Formula; Symmetry; Theory; Remark; ΔE_f [eV atom⁻¹]; experimental value
CoFe3Ni5Pd3; Pmm2; GGA-PBE; -; -0.06; -
TiMoRh3Co3; P-4m2; GGA-PBE; doubtful: it includes the strain energy of another functional's geometry; -0.23; -
Al2CoCu; P4/mmm; GGA-PBE; -; -0.41; -
CoGaO3; Pm-3m; GGA-PBEsol; -; -0.72; -
Cu4In3Sn; Pmm2; GGA-PBEsol; doubtful: it includes the strain energy of another functional's geometry; 0.02; -
CuScO2 (copper scandium oxide); P4/mmm; GGA-PBE; -; -1.76; -
stannite Cu2CdSnS4; I-42m; PBEsol+D3; -; -0.50; -
ordered HgS0.1Se0.8Te0.1; Cm; GGA-PBEsol; -; -0.18; -
CdCo3N; Pm-3m; SevenNet-0 (machine-learned potential); -; 0.00; -
Si4TaTi3; Pmmm; GGA-PBE; doubtful: it includes the strain energy of another functional's geometry; -0.45; -
HfNbO4; P21/c; DFT-LDA; doubtful: it includes the strain energy of another functional's geometry; -3.39; -
LiI; Fm-3m; r²SCAN; -; -1.50; formation enthalpy = -64.6 kcal/mol (NaCl type, 298 K)